The Cu-C pair (Cu on Ru's site and interstitial C) in AlRu [Pm$\bar{3}$m] (CsCl type structure, 108-site supercell, 2.25 Å apart, sharing 4 host neighbours, C beside 2 Al and 3 Ru) was studied in r²SCAN, where its shortest C-Al distance equals 1.93 Å.